Simulation summary

[MACE-MPA-0 (machine-learned potential)] cadmium manganese sulfide Cd2MnS3 [Imm2, orthorhombic], (010) surface plane, t_film = 18.1 Å: surface energy = 0.37 J/m2
[DFT-LDA] aluminum nitride AlN, (11-20) surface plane, t_film = 7.8 Å (remark: doubtful: it includes the strain energy of another functional's geometry): surface energy = 2.53 J/m2